amorphous Si3N4 with 4.3 NH2 and 4.3 NH per nm², reaction N-[C2H6ClSi]* + HfCl4 → N-HfCl3* + [C2H6ClSi]Cl at a full inhibitor layer of dichlorodimethylsilane (bound by SiMe2Cl2 + H* → SiC2H6Cl* + HCl; 2.6 per nm²), less one molecule per cell,, 1.16 nm² cell by rev-vdW-DF2//r2SCAN+rVV10 (remark: not checked against measurements; an unconfirmed saddle; its edge-sharing tetrahedra may be unusually reactive; one patch of a glass that a learned potential made; the slab has a lower form) -> transition-state energy referenced to the reactants at infinite separation 1.94 eV, E_TS − E_IS, with the adsorbed state as initial state (IS) 3.33 eV
a-SiO2 slab with 4.1 surface OH per nm², reaction [C8H11O2Si]* + Mo(CO)6 → [C8H11O2Si]Mo(CO)5* + CO at a full inhibitor layer of trimethoxy(phenyl)silane (bound by SiPh(OMe)3 + H* → SiC8H11O2* + CH4O; 2.1 per nm²), 1.45 nm² supercell by rev-vdW-DF2//r2SCAN+rVV10 (remark: not checked against measurements; one patch of a glass that a learned potential made; the slab has a lower form) -> transition-state energy referenced to the reactants at infinite separation 0.76 eV, E_TS − E_IS, with the adsorbed state as initial state (IS) 1.29 eV, ΔE_rxn (separated reactants → adsorbed products) 0.36 eV, reaction energy including product desorption, relative to the separated reactants 0.56 eV
bare tungsten(110), reaction Hf(NMe2)4 → C8H23HfN4* + H* (by C-H scission; Hf(NMe2)4 = tetrakis(dimethylamido)hafnium) at a full inhibitor layer of butanoic acid (bound by nPrCOOH → C4H7O* + O* + ½ H2; 4.0 per nm²), less one molecule per cell,, 1.48 nm² supercell by rev-vdW-DF2//r2SCAN+rVV10 (remark: not checked against measurements) -> transition-state energy referenced to the reactants at infinite separation -0.62 eV, E_TS − E_IS, with the adsorbed state as initial state (IS) 0.47 eV, ΔE_TS = E_TS(with inhibitor) − E_TS(without inhibitor), best site on each surface 2.42 eV, ΔE_rxn (separated reactants → adsorbed products) -1.19 eV
bare ruthenium(0001), reaction RuCpEt(CO)2 → C9H9O2Ru* + H* (by C-H scission; RuCpEt(CO)2 = dicarbonyl(cyclopentadienyl)(ethyl)ruthenium) at a full inhibitor layer of butanethiol (bound by BuSH → C4H9S* + ½ H2; 5.7 per nm²), less one molecule per cell,, 1.57 nm² supercell by rev-vdW-DF2//r2SCAN+rVV10 (remark: not checked against measurements; an unconfirmed saddle) -> transition-state energy referenced to the reactants at infinite separation 1.08 eV, E_TS − E_IS, with the adsorbed state as initial state (IS) 1.62 eV, ΔE_TS = E_TS(with inhibitor) − E_TS(without inhibitor), best site on each surface 3.61 eV